1. hafnium oxide (Pca21, no. 29), (Y_Hf + C_O) complex, q = 0, S = 1/2, 4-fold coordinated O site with a mean Hf–O distance of 2.18 Å, approximate C1 symmetry: r²SCAN on HSE06 geometries (remark: the electron may be partly the host's own) total net spin on carbon atoms 0.66 electrons, total net spin on hafnium atoms 0.08 electrons, total net spin on oxygen atoms 0.24 electrons, total net spin on yttrium atoms 0.03 electrons
2. 4H-silicon carbide, (C_i + Sc_Si) complex, polytype: 4H, site: Si (k), charge: 0, electron spin: 1/2, symmetry: ~Cs: PBEsol on HSE06 geometries total net spin on carbon atoms 0.68 electrons, total net spin on scandium atoms 0.15 electrons, total net spin on silicon atoms 0.17 electrons